Computed values

We ran HSE06//r2SCAN+rVV10 on an initially uncovered monoclinic-phase ZrO2 (-111) facet following adsorption of 1.5 HF per square nanometre (1.33 nm² surface cell) and found that its vacuum-level shift ΔE_vac from the unmodified surface, with the slab-interior potential as reference is -0.23 eV.
When AlN(10-10), with one NH2 on each top Al and one H on each top N, after adsorbing 2.2 HCl per nm² (0.93 nm² surface cell) is calculated with HSE06//r2SCAN+rVV10, the vacuum-level shift ΔE_vac from the unmodified surface, with the slab-interior potential as reference is 1.26 eV.
We ran rev-vdW-DF2//r2SCAN+rVV10 on Ge(100) slab with Cl surface coverage of 1.6 atoms per square nanometre, built from the bare p(2×2) surface with buckled dimers (1.28 nm² surface cell) (remark: r2SCAN+rVV10 missed its lab check on level shifts) and found that its vacuum-level shift ΔE_vac from the unmodified surface, with the slab-interior potential as reference is 0.53 eV.
We ran r2SCAN+rVV10 on hydroxylated anatase TiO2(001) with a terminal OH coverage of 4.7 per nm², in which 0.8 OH per nm² have been replaced by F (1.28 nm² surface cell) and found that its vacuum-level shift ΔE_vac from the unmodified surface, with the slab-interior potential as reference is 0.32 eV.